formula  case  functional  remark  electric quadrupole coupling constant C_Q of the O-17 nucleus [MHz]  asymmetry parameter η of the electric field gradient tensor
non-crystalline Ga-Zn oxide of metal composition Ga:Zn = 5:1  O atom (bonded to 3 Ga; 1.81 Å from the defect) at an O vacancy (charge +2; the missing O was bonded to 3 Ga; nearest metals Ga at 2.2 Å, Ga at 2.4 Å, Ga at 2.5 Å, Ga at 2.5 Å and Ga at 2.8 Å)  DFT (r2SCAN)  such values missed their lab check; a learned potential made the glass; includes a lasting rearrangement of the glass  3.18  0.62